formula & symmetry & system & theory & remark & result & measured \\
\hline
Ag1 Rh1 Te4 & P2/m, no. 10 & - & HSE06 & - & computed band gap 0.00 eV & - \\
Al1 Ga1 In2 Se4 & P1, no. 1 & - & HSE06 & doubtful: it includes the strain energy of another functional's geometry & formation enthalpy -0.66 eV per atom & - \\
PdCu2Al & F-43m & (110) surface, 4.2 Å film & PET-MAD-S 1.6 (machine-learned potential) & - & surface energy σ 1.57 J/m^2 & - \\
(110) Nb1 W3 surface & Fm$\bar{3}$m, no. 225 & 6.7 Å thin film & HSE06 & doubtful: it includes the strain energy of another functional's geometry & surface energy σ 3.60 J/m^2 & - \\
Al2 C2 Cr1 Ta3 & P3m1, no. 156 & Va$_\text{Cr}^{×}$, 32-atom simulation cell, with respect to the elemental phases & r2SCAN & - & E$_f$ 1.68 eV & - \\
(10$\bar{1}$0) Al1 O3 Si1 surface & P$\bar{3}$1m, no. 162 & 8.2 Å thin film & r2SCAN & - & ionization potential (IP) 6.11 eV & - \\
Ti3WSi8 & C222 & Ge substituting for Si (next to 9 Si, 4 Ti and 1 W), 1 in 16 & SOGGA & - & DOS within ~0.4 eV of E$_F$ 0.345 states/eV per atom & - \\
Bi2 Ca6 Pd1 & P$\bar{6}$2m, no. 189 & - & PBEsol & - & incompressibility 37 GPa & - \\
Ag2 As1 Mn2 S6 & C2/m, no. 12 & - & LDA & not the ground state & DOS within ~0.4 eV of E$_F$ 0.569 states/eV per atom; spin polarization near the Fermi level -40.13 %; highest spin magnetic moment among all atomic sites 2.370 μ_B & - \\
(010) Au1 Cu5 surface & Cmmm, no. 65 & 11.0 Å thin film & LDA & doubtful: it includes the strain energy of another functional's geometry & surface energy σ 2.37 J/m^2 & - \\
Ba2 Mo1 O4 & I4/mmm, no. 139 & B$_\text{i}^{×}$, 35-atom host supercell & TM & - & DOS within ~0.4 eV of E$_F$ 0.375 states/eV per atom & - \\
YPdBC & P4/nmm & (100) surface, 5.6 Å film & r2SCAN & - & nearest-neighbor distance averaged over all atoms 1.879 Å; height difference between the highest and lowest nuclei in the film 3.854 Å; minimum interatomic distance 1.431 Å & - \\
Ag2 Au2 Ga1 & C2/c, no. 15 & - & PBEsol & - & formation enthalpy -0.10 eV per atom & - \\
As2 Cu1 U1 & P4/nmm, no. 129 & Ni$_\text{Cu}$, substitution level 1/8 & PBEsol & - & cell length a 3.902 Å; unit-cell parameter c 9.295 Å; average of the 8 shortest interatomic distances from the doping site 2.609 Å; volume change per atom -0.572 % & - \\
Ag2HgGeSe4 & I-42m & - & vdW-DF-C09 & doubtful: it includes the strain energy of another functional's geometry & formation enthalpy -0.11 eV per atom & - \\
(001) ordered Hf$_{0.8}$Ti$_{0.2}$N surface & I4/m, no. 87 & 4.5 Å thin film & r2SCAN & - & DOS within ~0.2 eV of E$_F$ 0.532 states/eV per atom & - \\
C8 Nb2 Si3 W3 & P3m1, no. 156 & In$_\text{Nb}$ (site 1 of 2), 12.5% In substitution & PBEsol & - & DOS within ~0.4 eV of E$_F$ 0.441 states/eV per atom & - \\
(010) Hf1 Pd6 Zn5 surface & Cmmm, no. 65 & 18.1 Å thin film & r2SCAN & - & DOS within ~0.2 eV of E$_F$ 0.442 states/eV per atom & - \\
O8 Pb2 Zr3 & C2/m, no. 12 & - & HSE06 & - & G$_{VRH}$ 30.77 GPa; Young's modulus (Voigt–Reuss–Hill average) 77.16 GPa; VRH Poisson's ratio 0.254; polycrystalline longitudinal elastic wave velocity v$_l$ 3.825 km s⁻¹; shear sound speed (polycrystalline) 2.197 km s⁻¹; Debye temperature (elastic) 286.2 K & - \\
Se2 Te4 Zr3 & P$\bar{3}$m1, no. 164 & Cl$_\text{Se}$, substitution level 1/8 & HSE06+D3(BJ) & - & DOS within ~0.4 eV of E$_F$ 0.268 states/eV per atom & - \\
Ge1 Ir1 Y2 & - & (010) thin film, ca. 8 Å thick, in the ordered crystal's own setting & rev-vdW-DF2 & - & work function φ 3.81 eV & - \\
W2Co3Ni3 & R32 & (10-10) surface, 9.7 Å film & r2SCAN & doubtful: the cells may be in different spin or electronic states, so their differences needn't come from the stated change & DOS within ~0.2 eV of E$_F$ 0.924 states/eV per atom & - \\
Pt3 V1 & Pm$\bar{3}$m, no. 221 & Nb$_\text{Pt}$, substitution level 1/24 & HSEsol & doubtful & total spin magnetic moment of the cell 13.13 μ_B & - \\
Ge1 Ni1 Pt5 Si2 & Cm, no. 8 & Va$_\text{Pt}^{×}$ (11-fold site), 27-atom host supercell & PBEsol & - & average displacement of first-nearest-neighbor atoms away from the defect site -0.002 Å; maximum displacement of a host atom from its unrelaxed position 0.614 Å & - \\
Cd2SSe & Pm & neutral Li interstitial, 24-atom cell, from the pure elements & PET-OMAD-S (machine-learned potential) & - & E$_f$ -0.87 eV & - \\
Cu3 Ga6 La2 & P31m, no. 157 & - & SOGGA & - & DOS within ~0.4 eV of E$_F$ 0.543 states/eV per atom & - \\
HgS & Pnma & - & mBJ & - & computed band gap 2.23 eV & HgS (cinnabar (alpha), P3121): band gap = 2.1 eV (direct) \\
C3 Si1 V1 W1 & Cm, no. 8 & - & PBEsol & - & atomic volume 11.4 Å3/atom & - \\
(101) Ag1 Cu1 surface & P4/nmm, no. 129 & 8.3 Å thin film & optPBE-vdW & doubtful: it includes the strain energy of another functional's geometry & surface energy σ 1.17 J/m^2 & - \\
Hf2 Se6 Ti1 & - & 2D sheet & optB86b-vdW & - & ionization potential (IP) 5.57 eV & - \\
(101) Co1 Ge2 surface & I4/mcm, no. 140 & 7.5 Å thin film & r2SCAN & - & work function φ 4.71 eV & - \\
SrHfO3 & Pnma & Ti substituting for Sr, 1 in 8 & PBEsol+DMFT & - & largest screened d-shell local moment in the paramagnetic phase 1.931 μ_B; instantaneous d-shell moment (maximum over sites) 2.026 μ_B & - \\